Simulation summary

Q: What does r²SCAN+rVV10 give for PdNi5 (#123) (in the ferromagnetic phase)?
A: The V/N is 11 A^3/atom.

Q: What does PBEsol give for VNbSn2O8F2 (#8)?
A: The V/N is 16 A^3/atom.

Q: What does HSE06 give for Pt2Ge2TeSe (P21) (-2% uniaxial strain along [010])?
A: The V/N is 19 A^3/atom.

Task: estimate the PET-OMat-S+D3(BJ) (machine-learned potential) result for tetragonal tungsten bronze Nb5Li2K3O15 (#127).
Answer: V/N 13 A^3/atom

Q: What does optB88-vdW give for AgPbSeF (P4/nmm)?
A: The V/N is 21 A^3/atom.

Task: estimate the r2SCAN result for Mn2FeSi2 (#71).
Answer: V/N 13 A^3/atom

Q: What does PBEsol give for Fe4NbHf2Ge4 (#71)?
A: The V/N is 14 A^3/atom.

Task: estimate the PBEsol result for WPt5 (P4/mmm) (at 4 GPa).
Answer: V/N 15 A^3/atom

Q: What does PET-OMat-S (machine-learned potential) give for Ga3Sc5N8 (#21)?
A: The V/N is 11 A^3/atom.

Q: What does LDA give for Ag3Nb4 (#191)?
A: The V/N is 17 A^3/atom.

Task: estimate the MACE-MPA-0 (machine-learned potential) result for Pt4Co3Fe3 (#156).
Answer: V/N 14 A^3/atom

Q: What does PBEsol give for RhNb2Ta3 (#123) (ε_biax = +1.5% in the (001) plane)?
A: The V/N is 17 A^3/atom.

Q: What does rev-vdW-DF2 give for ScSb3Se6 (#166) (R3m atomic arrangement with 0% mixed pairs)?
A: The V/N is 26 A^3/atom.

Q: What does PET-OMAD-S (machine-learned potential) give for AgCo2S4 (#227) (5 GPa)?
A: The V/N is 15 A^3/atom.

Q: What does EAM (force field) give for Ag5Zr (#123)?
A: The V/N is 18 A^3/atom.

Task: estimate the PET-MAD-S 1.6 (machine-learned potential) result for Cd3Ti5 (#65).
Answer: V/N 18 A^3/atom